{"formula": "SiOCH, modeled as methylated amorphous SiO₂ with 2.8 Si-CH₃ and 1.4 OH per nm²", "case": "reaction O-H* + HfCp2Cl2 → O-Hf(C5H5)Cl2* + CpH (HfCp2Cl2 = dichlorobis(cyclopentadienyl)hafnium), 1.45 nm² periodic slab, gas held at 10 Pa", "xc": "transition-state theory on HSE06-D3(BJ)//r2SCAN+rVV10", "remark": "r2SCAN+rVV10 missed its lab check on sticking probabilities; a lower path may exist; one patch of a glass that a learned potential made; the slab may have a lower form; with estimated vibrations", "log10 of the rate constant of the reaction from the adsorbed state in s⁻¹ (250 °C)": -0.4}